Simulation summary

Task: estimate the mBEEF result for a He(i)^{0} center in stillwellite-type SrBPO5 (24-atom cell, from the pure elements) (remark: doubtful: it includes the strain energy of another functional's geometry).
Answer: formation energy 1.0 eV

Task: estimate the r2SCAN meta-GGA result for a V(In)^{0} center (next to 4 As) in orthorhombic ordered In0.75Ga0.25As0.75Sb0.25 (space group Amm2) (32-atom cell, from the pure elements).
Answer: formation energy 3.7 eV

Task: estimate the r2SCAN+rVV10 result for a V(Zn)^{0} center (next to 3 S and 1 Se) in orthorhombic ordered Cd0.25Zn0.75S0.75Se0.25 (space group Pma2) (32-atom cell, from the pure elements).
Answer: formation energy 4.2 eV

Task: estimate the DFT-LDA result for a V(La)^{0} center (12-fold site) in orthorhombic La2Al2Ge (space group Cmcm) (30-atom cell, from the pure elements) (remark: doubtful: it includes the strain energy of another functional's geometry).
Answer: formation energy 4.0 eV

Q: What does DFT (PBEsol) give for a Sn(Se)^{0} center (site 1 of 3) in triclinic ordered Pb2SnSe1.5Te1.5 (space group P1) (24-atom cell, from the pure elements)?
A: The formation energy is 2.1 eV.

Task: estimate the HSE06 hybrid DFT result for a neutral Si vacancy (site 1 of 3) in Ca2CoPt3Si4 (space group P-4m2) (30-atom cell, from the pure elements) (remark: doubtful: it includes the strain energy of another functional's geometry).
Answer: formation energy 1.2 eV

Q: What does HSE06 hybrid DFT give for an Y(Ag)^{0} center in trigonal YAgS2 (space group P3m1) (36-atom cell, from the pure elements) (remark: doubtful: it includes the strain energy of another functional's geometry)?
A: The formation energy is -0.6 eV.

Task: estimate the PET-OMAD-S (machine-learned potential) result for a Ti(Zr)^{0} center (next to 1 Ge and 4 Si) in tetragonal ordered ZrTiGe0.5Si0.5 (space group P4mm) (24-atom cell, from the pure elements).
Answer: formation energy 0.6 eV

Q: What does HSE06 hybrid DFT give for a V(Pt)^{0} center in trigonal CoPtNiSi6 (space group P3m1) (36-atom cell, from the pure elements) (remark: doubtful: it includes the strain energy of another functional's geometry)?
A: The formation energy is 3.5 eV.

Q: What does HSE06 hybrid DFT give for a V(Pt)^{0} center in half-Heusler MgPtSn (24-atom cell, from the pure elements) (remark: doubtful: it includes the strain energy of another functional's geometry)?
A: The formation energy is 2.5 eV.

Q: What does vdW-DF2 give for a neutral Sn vacancy in Rh6SnSb (space group Fm-3m) (32-atom cell, from the pure elements) (remark: doubtful: it includes the strain energy of another functional's geometry)?
A: The formation energy is 0.9 eV.

Task: estimate the SG4 result for a V(Zr)^{0} center (15-fold site) in monoclinic Zr2PdGe2 (space group C2/m) (30-atom cell, from the pure elements) (remark: doubtful: it includes the strain energy of another functional's geometry).
Answer: formation energy 3.9 eV

Q: What does DFT (PBEsol) give for a Ta(Zn)^{0} center in hexagonal Ti2TaZn6 (space group P6/mmm) (27-atom cell, from the pure elements)?
A: The formation energy is 1.5 eV.

Task: estimate the PET-MAD-S 1.6+D3(BJ) (machine-learned potential) result for a V(Te)^{0} center (site 9 of 9) in trigonal BiSb5Te9 (space group P3m1) (45-atom cell, from the pure elements).
Answer: formation energy 1.8 eV

Task: estimate the MACE-MPA-0 (machine-learned potential) result for a H(i)^{0} center in vacancy-ordered double perovskite Rb2HfCl6 (space group Fm-3m) (36-atom cell, from the pure elements).
Answer: formation energy 1.6 eV

Q: What does SevenNet-l3i5 (machine-learned potential) give for a neutral Sc vacancy in Sc6Sn2O (space group Fm-3m) (36-atom cell, from the pure elements)?
A: The formation energy is 1.0 eV.

Q: What does DFT-LDA give for a V(Mg)^{0} center (14-fold site) in monoclinic Mg6Ag5Sn (space group C2/m) (24-atom cell, from the pure elements) (remark: doubtful: it includes the strain energy of another functional's geometry)?
A: The formation energy is 1.5 eV.

Task: estimate the r2SCAN meta-GGA result for a V(In)^{0} center (next to 2 As and 2 P) in tetragonal ordered In0.8Ga0.2P0.8As0.2 (space group I-4m2) (30-atom cell, from the pure elements).
Answer: formation energy 3.4 eV

Q: What does DFT (PBEsol) give for a Ni(Ir)^{0} center (next to 12 Ir) in tetragonal Ir3Ni (space group P4/mmm) (32-atom cell, Ir-rich)?
A: The formation energy is 0.1 eV.

Task: estimate the vdW-DF-C09 result for a V(La)^{0} center (next to 6 Te) in trigonal La3Te2S (space group P-3m1) (24-atom cell, from the pure elements) (remark: doubtful: it includes the strain energy of another functional's geometry).
Answer: formation energy 1.7 eV

Q: What does PET-MAD-S 1.6 (machine-learned potential) give for a neutral V vacancy (site 3 of 3) in TiV3C2Ge2 (space group P3m1) (32-atom cell, from the pure elements)?
A: The formation energy is 3.3 eV.

Q: What does DFT (PBEsol) give for a neutral Mn-on-Bi antisite in CaMn2Bi2 (space group P-3m1) (30-atom cell, from the pure elements) (remark: doubtful)?
A: The formation energy is 3.0 eV.

Q: What does PET-MAD-S 1.6 (machine-learned potential) give for a V(Nb)^{0} center in tetragonal NbCuIn2 (space group P4/mmm) (32-atom cell, from the pure elements)?
A: The formation energy is 0.1 eV.

Task: estimate the rev-vdW-DF2 result for a neutral As vacancy (next to 6 Rh and 3 Ti) in TiRhAs (space group P31m) (27-atom cell, from the pure elements) (remark: doubtful: it includes the strain energy of another functional's geometry).
Answer: formation energy 1.0 eV